Simulation summary

r2SCAN + SOC run on MoN2 (P-6m2), conduction-band electrons (remark: The undoped crystal's own electrons and holes change the coefficient by 10 μV/K or more up to 10¹⁸ per cm³ at 900 K, and the second set's often at heavier doping and lower temperature too. Those values hang on the gap, and on giving electrons and holes the same relaxation time. r2SCAN usually makes a gap too narrow. HSE06 gives these bands a gap of 1.17 eV) finished: thermoelectric power (TEP) at 900 K with doping of 1e+18 per cubic centimetre = -631 uV/K, thermoelectric power (TEP) at 900 K with doping of 1e+19 per cubic centimetre = -566 uV/K, thermoelectric power (TEP) at 900 K with doping of 1e+20 per cubic centimetre = -374 uV/K, thermoelectric power (TEP) at 900 K with doping of 1e+21 per cubic centimetre = -204 uV/K
HSE06 + SOC run on Ca2ZrTiGe2O10 (P-1), holes finished: thermoelectric power (TEP) at 900 K with doping of 1e+18 per cubic centimetre = 817 uV/K, thermoelectric power (TEP) at 900 K with doping of 1e+19 per cubic centimetre = 619 uV/K, thermoelectric power (TEP) at 900 K with doping of 1e+20 per cubic centimetre = 421 uV/K, thermoelectric power (TEP) at 900 K with doping of 1e+21 per cubic centimetre = 229 uV/K
HSE06 + SOC run on BaHfP2O8 (P-3m1), p-type transport (remark: The holes are so heavy that they may hop rather than move in bands, which the calculation assumes) finished: thermoelectric power (TEP) at 900 K with doping of 1e+18 per cubic centimetre = 889 uV/K, thermoelectric power (TEP) at 900 K with doping of 1e+19 per cubic centimetre = 690 uV/K, thermoelectric power (TEP) at 900 K with doping of 1e+20 per cubic centimetre = 492 uV/K, thermoelectric power (TEP) at 900 K with doping of 1e+21 per cubic centimetre = 294 uV/K
r2SCAN + SOC run on AsS2 (C2), p-type transport finished: thermoelectric power (TEP) at 900 K with doping of 1e+18 per cubic centimetre = 712 uV/K, thermoelectric power (TEP) at 900 K with doping of 1e+19 per cubic centimetre = 514 uV/K, thermoelectric power (TEP) at 900 K with doping of 1e+20 per cubic centimetre = 318 uV/K, thermoelectric power (TEP) at 900 K with doping of 1e+21 per cubic centimetre = 139 uV/K
HSE06 + SOC run on SrOHCl (P6_3mc), p-type transport (remark: The holes are so heavy that they may hop rather than move in bands, which the calculation assumes) finished: thermoelectric power (TEP) at 900 K with doping of 1e+18 per cubic centimetre = 913 uV/K, thermoelectric power (TEP) at 900 K with doping of 1e+19 per cubic centimetre = 715 uV/K, thermoelectric power (TEP) at 900 K with doping of 1e+20 per cubic centimetre = 517 uV/K, thermoelectric power (TEP) at 900 K with doping of 1e+21 per cubic centimetre = 320 uV/K
r2SCAN + SOC run on antiperovskite AlY3C, conduction-band electrons (remark: The undoped crystal's own electrons and holes change the coefficient by 10 μV/K or more up to 10²⁰ per cm³ at 300 K, up to 10²⁰ at 600 K and up to 10²¹ at 900 K, and the second set's often at heavier doping and lower temperature too. Those values hang on the overlap, and on giving electrons and holes the same relaxation time. r2SCAN can close a real gap. HSE06 gives these bands no gap) finished: thermoelectric power (TEP) at 900 K with doping of 1e+18 per cubic centimetre = -22 uV/K, thermoelectric power (TEP) at 900 K with doping of 1e+19 per cubic centimetre = -24 uV/K, thermoelectric power (TEP) at 900 K with doping of 1e+20 per cubic centimetre = -37 uV/K, thermoelectric power (TEP) at 900 K with doping of 1e+21 per cubic centimetre = -84 uV/K
HSE06 + SOC run on WZn2MgN4 (I-42m), p-type transport finished: thermoelectric power (TEP) at 900 K with doping of 1e+18 per cubic centimetre = 814 uV/K, thermoelectric power (TEP) at 900 K with doping of 1e+19 per cubic centimetre = 616 uV/K, thermoelectric power (TEP) at 900 K with doping of 1e+20 per cubic centimetre = 419 uV/K, thermoelectric power (TEP) at 900 K with doping of 1e+21 per cubic centimetre = 232 uV/K
HSE06 + SOC run on LaF3 (Pmmn), conduction-band electrons finished: thermoelectric power (TEP) at 900 K with doping of 1e+18 per cubic centimetre = -785 uV/K, thermoelectric power (TEP) at 900 K with doping of 1e+19 per cubic centimetre = -587 uV/K, thermoelectric power (TEP) at 900 K with doping of 1e+20 per cubic centimetre = -390 uV/K, thermoelectric power (TEP) at 900 K with doping of 1e+21 per cubic centimetre = -205 uV/K
r2SCAN + SOC run on ZnBa2O3 (C2/c), p-type transport finished: thermoelectric power (TEP) at 900 K with doping of 1e+18 per cubic centimetre = 797 uV/K, thermoelectric power (TEP) at 900 K with doping of 1e+19 per cubic centimetre = 598 uV/K, thermoelectric power (TEP) at 900 K with doping of 1e+20 per cubic centimetre = 400 uV/K, thermoelectric power (TEP) at 900 K with doping of 1e+21 per cubic centimetre = 199 uV/K
r2SCAN + SOC run on type-II clathrate Ge, conduction-band electrons (remark: The undoped crystal's own electrons and holes change the coefficient by 10 μV/K or more up to 10¹⁸ per cm³ at 900 K, and the second set's often at heavier doping and lower temperature too. Those values hang on the gap, and on giving electrons and holes the same relaxation time. r2SCAN usually makes a gap too narrow. In the DFT code and without spin-orbit coupling, HSE06 gives these bands a gap of 1.43 eV) finished: thermoelectric power (TEP) at 900 K with doping of 1e+18 per cubic centimetre = -534 uV/K, thermoelectric power (TEP) at 900 K with doping of 1e+19 per cubic centimetre = -348 uV/K, thermoelectric power (TEP) at 900 K with doping of 1e+20 per cubic centimetre = -164 uV/K
r2SCAN + SOC run on chalcopyrite GaCuS2, conduction-band electrons finished: thermoelectric power (TEP) at 900 K with doping of 1e+18 per cubic centimetre = -425 uV/K, thermoelectric power (TEP) at 900 K with doping of 1e+19 per cubic centimetre = -235 uV/K, thermoelectric power (TEP) at 900 K with doping of 1e+20 per cubic centimetre = -92 uV/K
HSE06 + SOC run on C4H6AgN3O3S (P-1), conduction-band electrons finished: thermoelectric power (TEP) at 900 K with doping of 1e+18 per cubic centimetre = -697 uV/K, thermoelectric power (TEP) at 900 K with doping of 1e+19 per cubic centimetre = -498 uV/K, thermoelectric power (TEP) at 900 K with doping of 1e+20 per cubic centimetre = -300 uV/K, thermoelectric power (TEP) at 900 K with doping of 1e+21 per cubic centimetre = -101 uV/K
HSE06 + SOC run on ZnInF3 (Cmcm), electrons finished: thermoelectric power (TEP) at 900 K with doping of 1e+18 per cubic centimetre = -57 uV/K, thermoelectric power (TEP) at 900 K with doping of 1e+19 per cubic centimetre = -317 uV/K, thermoelectric power (TEP) at 900 K with doping of 1e+20 per cubic centimetre = -291 uV/K, thermoelectric power (TEP) at 900 K with doping of 1e+21 per cubic centimetre = -81 uV/K
HSE06 + SOC run on Nb4Li2O11 (C2/m), conduction-band electrons finished: thermoelectric power (TEP) at 900 K with doping of 1e+18 per cubic centimetre = -700 uV/K, thermoelectric power (TEP) at 900 K with doping of 1e+19 per cubic centimetre = -502 uV/K, thermoelectric power (TEP) at 900 K with doping of 1e+20 per cubic centimetre = -303 uV/K, thermoelectric power (TEP) at 900 K with doping of 1e+21 per cubic centimetre = -104 uV/K
HSE06 + SOC run on CaB2F8 (C2/m), p-type transport (remark: The holes are so heavy that they may hop rather than move in bands, which the calculation assumes) finished: thermoelectric power (TEP) at 900 K with doping of 1e+18 per cubic centimetre = 911 uV/K, thermoelectric power (TEP) at 900 K with doping of 1e+19 per cubic centimetre = 713 uV/K, thermoelectric power (TEP) at 900 K with doping of 1e+20 per cubic centimetre = 514 uV/K, thermoelectric power (TEP) at 900 K with doping of 1e+21 per cubic centimetre = 316 uV/K
HSE06 + SOC run on KCa4(BO3)3 (Ama2), holes (remark: The holes are so heavy that they may hop rather than move in bands, which the calculation assumes) finished: thermoelectric power (TEP) at 900 K with doping of 1e+18 per cubic centimetre = 766 uV/K, thermoelectric power (TEP) at 900 K with doping of 1e+19 per cubic centimetre = 567 uV/K, thermoelectric power (TEP) at 900 K with doping of 1e+20 per cubic centimetre = 368 uV/K, thermoelectric power (TEP) at 900 K with doping of 1e+21 per cubic centimetre = 166 uV/K